* Ca2NiTe4O10Cl2 (space group P-1), neutral O vacancy (site 5 of 5), 38-atom cell: HSE06 calculated widest gap near the Fermi level 2.673 eV, calculated gap between filled and empty levels 2.673 eV, net spin moment of the cell 4 μB, largest spin moment on one atom 1.720 μB